Computed values

crystal	symmetry	theory	unit cell dimension a [Å]	unit cell dimension b [Å]	lattice constant c [Å]	crystallographic density Dx [g cm⁻³]	mean NN distance [Å]	β (conventional cell) [°]
Mg2CdSe3	Cc	DFT-HSE06	7.365	12.76	7.372	4.049	2.589	109.5